Computed values

Within LAK, the V$_{\mathrm{Ti}}^{×}$ defect in Hf$_2$TiN$_3$ in P-3m1 (48-atom supercell, referenced to the pure elements) (remark: doubtful: it includes the strain energy of another functional's geometry) is found to have a defect formation enthalpy ΔH$_f$ of 2.2 eV.

Within PBE, the Rb$_{\mathrm{Cs}}^{×}$ defect in CsRbSnI$_6$ in F-43m (36-atom supercell, referenced to the pure elements) (remark: doubtful: it includes the strain energy of another functional's geometry) is found to have a defect formation enthalpy ΔH$_f$ of 0.3 eV.

Within PBE, the O$_{\mathrm{i}}^{×}$ defect in 2H-WS$_2$ ((0001) biaxial strain ε = +2%, 24-atom cell, W-rich limit) (remark: doubtful: it includes the strain energy of another functional's geometry) is found to have a defect formation enthalpy ΔH$_f$ of 0.4 eV.

Within r2SCAN+rVV10, the V$_{\mathrm{Mo}}^{×}$ defect (site 2 of 2) in W$_2$Mo$_2$S$_5$Se$_3$ in P3m1 (36-atom supercell, referenced to the pure elements) (remark: doubtful: it includes the strain energy of another functional's geometry) is found to have a defect formation enthalpy ΔH$_f$ of 6.0 eV.

Within PBEsol, a neutral Ge interstitial in GeSi11 in P3m1 (48-atom cell, Si-rich) (remark: doubtful) is found to have a defect formation enthalpy ΔH$_f$ of 2.1 eV.

Within MACE-MPA-0 (machine-learned potential), a neutral As interstitial in Al2PAs in P3m1 (36-atom cell, from the pure elements) is found to have a defect formation enthalpy ΔH$_f$ of 2.6 eV.

Within MACE-MPA-0 (machine-learned potential), a neutral In interstitial in InGaZnO4 in R3m (under +0.8% of biaxial strain in the (0001) plane (on the ordered crystal's own axes), 28-atom cell, from the pure elements) is found to have a defect formation enthalpy ΔH$_f$ of 4.8 eV.

The V$_{\mathrm{Al}}^{×}$ defect in layered hexagonal AlN (supercell size: 48 atoms, chemical potential limit: Al-rich) was studied in PBE, where its defect formation enthalpy ΔH$_f$ equals 7.9 eV.

Within SevenNet-0+D3(BJ) (machine-learned potential), the H$_{\mathrm{i}}^{×}$ defect in Se in P3$_1$21 (27-atom supercell, referenced to the pure elements) is found to have a defect formation enthalpy ΔH$_f$ of 0.4 eV.

Within PET-MAD-S 1.6 (machine-learned potential), a neutral Al interstitial in GaAl5P6 in Pm (24-atom cell, from the pure elements) is found to have a defect formation enthalpy ΔH$_f$ of 3.1 eV.

A neutral B interstitial in RuNi in R-3m (32-atom cell, Ni-rich) was studied in PBEsol, where its defect formation enthalpy ΔH$_f$ equals -0.3 eV.

The N$_{\mathrm{i}}^{×}$ defect in InAlN$_2$ in P3m1 (36-atom supercell, referenced to the pure elements) was studied in MACE-MPA-0+D3(BJ) (machine-learned potential) (remark: doubtful), where its defect formation enthalpy ΔH$_f$ equals 2.0 eV.